DFT results

Formula  System  Theory  Remark  C_Q(⁷¹Ga) [MHz]
amorphous InGaZnO₄ generated with a cooling rate of 270 K/ps  Ga atom (bonded to 4 O; 3.90 Å from the defect) at interstitial H (charge -1; as a hydroxyl; nearest metals In at 2.6 Å, In at 2.7 Å, Ga at 2.8 Å, In at 2.8 Å and In at 3.0 Å)  HSE06 on r2SCAN geometries  such values missed their lab check; a learned potential made the glass; metals trap two of the electrons, and in HSE06 such forms are almost never as stable as charge +1; includes a lasting rearrangement of the glass  14.8